{"compound": "Si6Se", "space_group": "Cmcm", "method": "r2SCAN+rVV10", "magnetic moment per atom [μB per atom]": 0.0}
{"compound": "Al4InZnAs5Te", "space_group": "Pc", "method": "HSE06 with spin-orbit coupling where it matters, at 300 K", "hole density-of-states effective mass (HSE06) [m₀]": 0.69}
{"compound": "AuVO3", "space_group": "Imma", "method": "DFT (r2SCAN)", "density ρ [g/cm^3]": 5.86, "cohesive energy [eV/atom]": 5.00}
{"compound": "ZrAl3-type TlPd3 (116)", "space_group": "I4/mmm", "method": "DFT (r2SCAN)", "γ_surf [J/m^2]": 1.3}
{"compound": "MgCO3", "space_group": "Pnma", "method": "r2SCAN+rVV10", "ΔEf [eV/atom]": -2.2, "observed": "MgCO3 (R-3c): formation enthalpy = -1095.8 kJ/mol, or -2.2714 eV/atom (298 K)"}
{"compound": "Mo7HgSi14N28", "space_group": "P-6m2", "method": "DFT (r2SCAN)", "ΔEf [eV/atom]": -1.1}
{"compound": "InMo2O4", "space_group": "P-6m2", "method": "DFT (r2SCAN)", "atomic volume [Å3/atom]": 16}
{"compound": "CuLiSb2S4", "space_group": "Pm", "method": "DFT (r2SCAN)", "magnetic moment per atom [μB per atom]": 0.0}
{"compound": "NbMo6S8", "space_group": "P1", "method": "DFT (r2SCAN)", "ΔEf [eV/atom]": -0.8}
{"compound": "Sc5NSe5", "space_group": "C2/m", "method": "DFT-PBEsol", "density ρ [g/cm^3]": 4.89, "E_compound − E_competing phases [meV per atom]": 155, "electronic DOS g(EF) [per eV per atom]": 0.46}
{"compound": "CsNdTe2", "space_group": "R-3m", "method": "hybrid DFT (HSE06)", "remark": "4f levels left out", "calculated Eg^dir [eV]": 2.71, "calculated Eg (with SOC) [eV]": 1.67}
{"compound": "In2Pd9Ta", "space_group": "P4/mmm", "method": "DFT (r2SCAN)", "shear modulus [GPa]": 71, "elastic modulus [GPa]": 188}
{"compound": "LuBiSc2B4O12", "space_group": "P1", "method": "DFT (r2SCAN)", "atomic volume [Å3/atom]": 11}
{"compound": "Ta2VO6", "space_group": "P42/mnm", "system": "(110) surface", "method": "r2SCAN+rVV10", "work function φ [eV]": 4.2}
{"compound": "cubic dizirconium carbide (100)", "method": "DFT (r2SCAN)", "work function φ [eV]": 3.5}
{"compound": "HoBeSi", "space_group": "P-6m2", "method": "DFT (r2SCAN)", "mean formation energy of a set of vacancies [eV]": 2.68}